Simulation summary

evGW@r2SCAN gives GaBP<sub>2</sub> (R3m, No. 160) (+1% biaxial strain in the (0001) plane) a calculated smallest valence-to-conduction band gap at the same k-point of 2.168 eV. TASK gives ordered Mg<sub>0.2</sub>Hg<sub>0.4</sub>Zn<sub>0.4</sub>Se (I-4m2, No. 119) a calculated smallest valence-to-conduction band gap at the same k-point of 1.548 eV. HSE06 hybrid DFT gives MgZn<sub>5</sub>Te<sub>6</sub> (P3m1, No. 156) a calculated smallest valence-to-conduction band gap at the same k-point of 2.254 eV. WC gives MgGeP<sub>2</sub>O<sub>8</sub> (C2/m, No. 12) a calculated smallest valence-to-conduction band gap at the same k-point of 3.533 eV.